Computed values

Formula & Symmetry & Case & Functional & Remark & Result \\
\hline
Ba$_{2}$Cd(BO$_{3}$)$_{2}$(20$\bar{1}$) slab & C2/m, #12 & O-terminated, with B beneath, from the bulk band edges & DFT-r2SCAN & - & ionisation energy 6.2 eV \\
LiSbAt$_{4}$ & C2/m, #12 & - & r2SCAN+rVV10 & - & NN Li–At separation 3.05 angstrom; NN Sb–At separation 3.09 angstrom \\
corundum alumina & - & S interstitial migration, q=-2 & RPA+ on r2SCAN's orbitals & this method missed its lab check & activation energy for 3D migration 2.36 eV \\
2H-tin disulfide & - & Sn$_{S}$, in the growth regime where the defect forms most readily & r2SCAN+rVV10 with HSE06 band edges & further charges may be stable & energy of formation for net charge -2 with the electron chemical potential at the VBM 6.86 eV \\
m-zirconia & - & H$_{i}$–Ta$_{Zr}$ complex & DFT-HSE06 & - & (2+/0) CTL above the VBM 3.71 eV; (2+/0) CTL below the CBM 1.50 eV; acceptor ionization energy (0/1-) 4.90 eV; (0/1-) CTL below the CBM 0.31 eV \\
full-Heusler Ni$_{2}$MnAl(111) slab & - & terminated by a half-occupied layer of Ni, with Al beneath and, on the other side, terminated by a half-occupied layer of Ni, with Mn beneath & DFT-r2SCAN & - & mean surface excess energy per unit area 2.23 J/m2; average tensile surface stress (τ$_{11}$ + τ$_{22}$)/2 2.2 N/m \\
nickel chromite & Ima2, #46 & v$_{O}^{×}$, 8c position, (x, y, z) = (0.03, 0.74, 1.0), oxygen-rich environment & r2SCAN+U & - & formation energy E$_{f}$ 5.4 eV \\
hafnium pentatelluride & Cmcm, #63 & Hf and Te on each other's sites, charge: 0 & r2SCAN+rVV10 & - & formation energy of a close antisite pair 2.60 eV \\
Sn$_{3}$GeO$_{5}$(101) slab & P2$_{1}$, #4 & Sn-terminated, with Sn and 2 O beneath, from the bulk band edges & DFT-r2SCAN & - & ionisation energy 5.0 eV \\
Pr9Ga4 & I4/m & (110) surface, ending in Pr over Pr and Ga & DFT-r2SCAN & - & WF 2.5 eV \\
CaGaGe & P6$_{3}$/mmc, #194 & Ca diffusion via vacancies, path: the easiest that leads in all three directions & r2SCAN on a learned potential's paths & - & 3D migration barrier 3.85 eV \\
SiC & - & Sb migration by the interstitial mechanism, 3C, charge +3 & RPA+ on r2SCAN's orbitals & r2SCAN's barrier changed by -0.59 eV from the smaller supercell to the larger, so it may not be converged in the cell's size; In r2SCAN a form with the displaced host atom further from the guest, or the host further rearranged, lies up to 0.5 eV below the lowest compact form; this method missed its lab check & activation energy for 3D migration 3.40 eV \\